formula, space group, theory, result
zinc niobium fluoride (ZnNbF6), "P312, #149", SevenNet-l3i5 (machine-learned potential), G_VRH 17.00 GPa; aggregate Young's modulus Y (VRH) 44.29 GPa; C11 46.20 GPa; C12 26.37 GPa; C13 31.56 GPa; C33 79.35 GPa
LuZrCu2Ga2 intermetallic, "P-6m2, #187", PET-MAD-S 1.6 (machine-learned potential), G_VRH 54.96 GPa; aggregate Young's modulus Y (VRH) 139.1 GPa; C11 175.9 GPa; C12 78.25 GPa; C13 59.60 GPa; C33 148.8 GPa
Ti2W2Ru intermetallic, "I4/mmm, #139", PET-OMat-S (machine-learned potential), G_VRH 89.39 GPa; aggregate Young's modulus Y (VRH) 235.1 GPa; C11 353.6 GPa; C12 139.3 GPa; C13 139.2 GPa; C33 361.0 GPa
Mo2PtNi intermetallic, "P4/mmm, #123", PET-OMat-S (machine-learned potential), G_VRH 110.2 GPa; aggregate Young's modulus Y (VRH) 287.5 GPa; C11 318.8 GPa; C12 223.9 GPa; C13 190.3 GPa; C33 358.3 GPa
zinc manganese tin oxide (ZnMn2SnO6), "R3, #146", PET-OMat-S (machine-learned potential), G_VRH 53.99 GPa; aggregate Young's modulus Y (VRH) 143.6 GPa; C11 257.5 GPa; C12 121.6 GPa; C13 87.62 GPa; C33 183.3 GPa
Al3PAs2, "P3m1, #156", PET-OMat-S+D3(BJ) (machine-learned potential), G_VRH 41.19 GPa; aggregate Young's modulus Y (VRH) 105.0 GPa; C11 140.6 GPa; C12 50.79 GPa; C13 40.99 GPa; C33 152.0 GPa
SnSi3GeO9, "C2, #5", HISS, G_VRH 67.84 GPa; aggregate Young's modulus Y (VRH) 171.2 GPa; Γ-point frequency of the computational cell's topmost phonon branch 1136 cm⁻¹; mixing energy relative to SnGe4O9 and SnSi4O9 in the C2 structure -24.55 meV atom⁻¹; Poisson's ratio (Voigt–Reuss–Hill average) 0.262; polycrystalline longitudinal sound velocity 6.990 km/s
molybdenum nickel phosphide (MoNi2P2), "P-3m1, #164", MACE-MPA-0 (machine-learned potential), G_VRH 59.43 GPa; aggregate Young's modulus Y (VRH) 159.4 GPa; C11 242.5 GPa; C12 153.2 GPa; C13 123.3 GPa; C33 229.3 GPa
LaAuCu2 intermetallic, "R3m, #160", SevenNet-0 (machine-learned potential), G_VRH 23.28 GPa; aggregate Young's modulus Y (VRH) 63.85 GPa; C11 127.9 GPa; C12 75.20 GPa; C13 61.47 GPa; C33 103.0 GPa
Cu2InGaSeS3, "Cm, #8", DFT-PBEsol, G_VRH 29.96 GPa; aggregate Young's modulus Y (VRH) 79.68 GPa; Γ-point frequency of the computational cell's topmost phonon branch 344.7 cm⁻¹; mixing energy relative to Cu2InGaS4 and Cu2InGaSe4 in the I-42m structure 3.417 meV atom⁻¹; Poisson's ratio (Voigt–Reuss–Hill average) 0.330; polycrystalline longitudinal sound velocity 4.860 km/s
TaNbAg3 intermetallic, "Cmcm, #63", PET-OMAD-S (machine-learned potential), "G_VRH 31.49 GPa; aggregate Young's modulus Y (VRH) 88.12 GPa; Poisson's ratio (Voigt–Reuss–Hill average) 0.399; polycrystalline longitudinal sound velocity 3.991 km/s; speed of sound (shear waves, polycrystal) 1.633 km/s; elastic Debye temperature θ_D 214.9 K"
Cd2ZnSeTeS, "Cc, #9", PET-MAD-S 1.6 (machine-learned potential), G_VRH 18.24 GPa; aggregate Young's modulus Y (VRH) 48.88 GPa; Γ-point frequency of the computational cell's topmost phonon branch 291.3 cm⁻¹; mixing energy relative to Cd2ZnSeTe2 and Cd2ZnSeS2 in the Cmc21 structure 11.02 meV atom⁻¹; Poisson's ratio (Voigt–Reuss–Hill average) 0.340; polycrystalline longitudinal sound velocity 3.743 km/s